Computed values

Task: estimate the r2SCAN result for PdPt6Ag (No. 38).
Answer: CIELAB lightness L* 86, color coordinate a* 2, b* coordinate in CIELAB colour space 4 and C*ab 4

Task: estimate the r²SCAN+rVV10 result for C6H18Cl2O6P2Pd (Cc).
Answer: electron effective mass along a direction 12° from [101] 7.5 m_e, b-axis electron effective mass 18 m_e and electron effective mass along a direction 25° from [10−1] 25 m_e

Q: What does r2SCAN give for Y2Pt3CuGa4 (No. 115)?
A: The ħω_p (intraband, unscreened) is 4.85 eV, the minimum unscreened ħω_p over polarizations is 2.90 eV, the ħω of the lowest plasmon is 14.28 eV, the LSPR quality factor −ε′/ε″ (λ = 633 nm) is 0.85, the solar energy absorption of an opaque layer is 34 % and the light transmittance τv of a 10 nm layer is 40 %.

Task: estimate the r2SCAN result for ordered Ba2.5Sr2.5In (No. 12).
Answer: stiffness matrix element C46 0.6 GPa

Task: estimate the r2SCAN result for Mg5Ag2Ga2 (No. 12).
Answer: 400–700 nm absorption cross section per volume of a sphere in water in the small-particle limit 9.0 μm²/μm³ and 700–1350 nm absorption cross section per volume of a sphere in water in the small-particle limit 3.2 μm²/μm³

Q: What does r²SCAN+U give for CuPtO2 (No. 47)?
A: The max. atomic-sphere spin moment ms is 0.42 μ_B.

Q: What does r2SCAN give for Ir-193 Mossbauer data on Sc2HfIr3 (No. 65)?
A: The average Mössbauer isomer shift (IS) referenced to iridium metal is 1.18 mm/s.

Q: What does r2SCAN give for Ca2Ni3AlGe4 (No. 115)?
A: The ħω_p (intraband, unscreened) is 4.85 eV, the minimum unscreened ħω_p over polarizations is 3.79 eV, the ħω of the lowest plasmon is 15.76 eV, the LSPR quality factor −ε′/ε″ (λ = 633 nm) is 0.28, the solar energy absorption of an opaque layer is 42 % and the light transmittance τv of a 10 nm layer is 45 %.

Task: estimate the r2SCAN result for Ta6WFe (No. 139).
Answer: bulk modulus 210 GPa

Task: estimate the r2SCAN result for TiMnB4 (No. 191) (remark: metallic, and in good metals electrons carry most of the heat).
Answer: B/G 1.09, longitudinal speed of sound 10.3 km/s, vt 6.61 km/s, average acoustic velocity 7.25 km/s, Debye temperature 1073 K and κ_min 3.2 W/m-K

Q: What does r²SCAN+rVV10 shifted to the HSE06 gap give for Rb3KU2Se6 (No. 12)?
A: The static refractive index n(0) is 2.13, the high-frequency relative permittivity is 4.53, the n(589 nm) is 2.24, the long-wavelength birefringence is 0.164, the birefringence value (Δn) at λ = 589 nm is 0.237 and the E_onset (direct absorption, α = 1/μm) is 2.55 eV.

Task: estimate the r2SCAN result for Ti2MnCo (No. 225) (remark: metallic, and in good metals electrons carry most of the heat).
Answer: B/G 1.91, longitudinal speed of sound 6.84 km/s, vt 3.80 km/s, average acoustic velocity 4.24 km/s, Debye temperature 538 K and κ_min 1.5 W/m-K

Q: What does r²SCAN+U give for Ca2Cu(SeO2Cl)2(SeO3)2 (No. 2)?
A: The average volume per atom is 16.5 Å3/atom.

Task: estimate the r²SCAN+rVV10 result for Cs2Lu2Sb2S (I4/mmm).
Answer: Lu NQCC (absolute value) 1406 MHz, position of the highest-frequency peak in the lutetium NQR spectrum 271 MHz, Vzz at the Sb nucleus -7.47 ×10²¹ V/m², Sb quadrupolar asymmetry parameter ηQ 0.00, Sb NQCC (absolute value) 98.0 MHz and position of the highest-frequency peak in the antimony NQR spectrum 29.4 MHz

Task: estimate the r²SCAN+rVV10 result for CsKPdCl6 (No. 149).
Answer: electron DOS mass mde 14 m_e, effective conduction band density of states (300 K) 1.3e+21 cm^-3, ΔE to next CB 0.00 eV, hole effective mass 18 m_e, valence band DOS mass 15 m_e and valence band effective density of states Nv at 300 K 1.4e+21 cm^-3

Q: What does r2SCAN give for PtAu8 (No. 139)?
A: The mean Bader atomic volume of platinum is 17.4 Å^3 and the mean Bader atomic volume of gold is 17.2 Å^3.